| Compound | Space group | Theory | Largest harvesting figure e31,f²/ε [GPa] | Hydrostatic piezoelectric coefficient [pC/N] | Largest piezoelectric shear coefficient [pC/N] | Largest coupling of a shear thickness vibration [%] |
|---|---|---|---|---|---|---|
| LiVO3 | P21/c | a symmetry test for piezoelectricity | 0.0 | 0.0 | 0.0 | 0.0 |